Simulation summary

HISS predicts that interstitial C near the interface of SiO2 on the polar faces of 4H-SiC (1.0 Å into the amorphous SiO2 from interface 1, the Si face, (0001), of 4H-SiC against SiO2, bonded to 1 H + 1 O + 1 Si at charge +2, bonded to 1 O + 3 Si at charge -2) (remark: one site in one model; one charge is only metastable; the defect moves or rebonds away from this site; the same calculation in HSE06 missed its lab check) has an E_t − E_v (0/-2), 4H-SiC of 4.49 eV.